formula, system, method, remark, ¹⁷O quadrupolar coupling constant C_Q [MHz], quadrupole asymmetry parameter η
amorphous In-Zn oxide (In:Zn = 2:1), "O atom (bonded to 1 In and 3 Zn; to 2 In and 3 Zn without the defect; 3.25 Å from the defect) at an O vacancy (charge +2; the missing O was bonded to 1 In and 3 Zn; nearest metals Zn at 2.0 Å, Zn at 2.0 Å, Zn at 2.3 Å, In at 2.7 Å and In at 3.3 Å)", DFT (r2SCAN), such values missed their lab check; a learned potential made the glass, -0.92, 0.62